Ca2Ir2In (P4/mbm, No. 127)
functional: PET-OMAD-S (machine-learned potential)
lowest optical phonon at the zone centre (negative if imaginary): 44.27 cm⁻¹

La2Au3AgAl4 (P-4m2, No. 115), neutral point defect V_{La}, 30-atom simulation cell, with respect to the elemental phases
functional: PET-MAD-S 1.6 (machine-learned potential)
formation energy: 4.05 eV

BaV3O8 (P21/m, No. 11), point defect La_{Ba}, sublattice concentration 1/4
functional: PBE0
remark: doubtful
calculated widest gap near the Fermi level: 1.993 eV

SnZrBr6 (R-3), (11-20) surface, 13.6 Å film
functional: DFT (r2SCAN)
remark: doubtful: the cells may differ in a second way, such as a distortion that only some of them made, so their differences needn't come from the stated change
surface energy: 0.10 J/m²

RhAsTe, (001) film, about 12 Å thick, with Sb for the outermost As
functional: HISS
electron affinity: 4.52 eV

Cd3HgSeS3 (Amm2, No. 38)
functional: PET-OMat-S (machine-learned potential)
shear modulus (Hill average): 16.81 GPa
Young's modulus (Hill average): 45.32 GPa
highest zone-centre vibration of the computed cell: 269.6 cm⁻¹
energy of mixing from Cd3HgS4 and Cd3HgSe4 in the Amm2 structure: 1.015 meV/atom
Poisson's ratio (Hill average): 0.348
longitudinal speed of sound in a polycrystal: 3.645 km/s

KGeVCl6 (P312, No. 149), neutral point defect K_{i}, 27 atoms/cell
functional: TASK
net spin moment of the cell: 7 μB
largest spin moment on one atom: 2.408 μB

ZrGe (001) surface (Pnma, No. 62), d_slab = 13.4 Å
functional: r²SCAN+SOC
density of states within about 0.2 eV of the Fermi level: 0.474 states/eV per atom

LaPd2Zn2 (Fmmm, No. 69)
functional: DFT (LDA)
density of states within about 0.4 eV of the Fermi level: 0.496 states/eV per atom

Rb2MgHF3 (Immm)
functional: MS0
electron effective mass: 0.76 electron masses

Sr2Zn4AlGe3 (P-4m2), neutral Sr vacancy, 30-atom cell, from the pure elements
functional: PET-MAD-S 1.6 (machine-learned potential)
formation energy: 3.13 eV

FeCoSi (Pnma), Ga substituting for Si, 12.5% Ga
functional: HISS
density of states within about 0.4 eV of the Fermi level: 0.150 states/eV per atom
spin polarisation near the Fermi level: 29.31 %
net spin moment of the cell: 33 μB
largest spin moment on one atom: 3.146 μB